Computed values

At the r2SCAN+rVV10//rev-vdW-DF2 level, CHCHCHCHCO* dissociation to CCHCHCHCO* + H* at the (111) surface of rhodium (remark: the same calculation in rev-vdW-DF2 missed its lab check; the slab's lower magnetic state isn't used) shows an E_TS − E_IS, with the adsorbed reactant as initial state of 0.59 eV.

At the optB88-vdW on rev-vdW-DF2 geometries level, an ordered monolayer of the sulfonic acid C12H26O3S (R-SO3H → RSO3* + ½ H2, R = dodecyl) on clean Mo(110) (4.09 molecules/nm², 2 per cell) (remark: this kind of calculation missed its lab check; such changes were mostly too negative; noisy by about 0.05 eV) shows a coating-induced work function change of -2.85 eV.